Simulation summary

- V6SiC3 (P21/m): r²SCAN CIE L* 79, colour parameter a* 0.00, yellowness (b*) 5, CIELAB chroma C* 5
- Y4NiSn8 (Pmm2, #25): r²SCAN CIE L* 78, colour parameter a* 1, yellowness (b*) 2, CIELAB chroma C* 2
- In8Ga3Bi2 (C2/m): r²SCAN CIE L* 93, colour parameter a* 0.00, yellowness (b*) 0.00, CIELAB chroma C* 0.00
- Ca2LaSnN (P4/mmm, #123): r²SCAN CIE L* 67, colour parameter a* 1, yellowness (b*) -3, CIELAB chroma C* 3